r2SCAN gives P on Mg's site in MgAl2O4 spinel in Fd-3m a Bader charge of the P atom in charge state +3 of 3.87 e, a Bader charge of the P atom in charge state +1 of 2.27 e, a Bader charge of the P atom in charge state 0 of 1.21 e and a Bader charge of the P atom in charge state -1 of 0.56 e.
r²SCAN+rVV10 predicts that P in an interstitial position in GeAsSe in Pnna (remark: the guest may have taken a host atom's site) has a Bader charge of the P atom in charge state +1 of -0.45 e.
r2SCAN gives a substitutional P impurity at the Ti site in rhombohedral BaTiO3 a Bader charge of the P atom in charge state +1 of 3.85 e.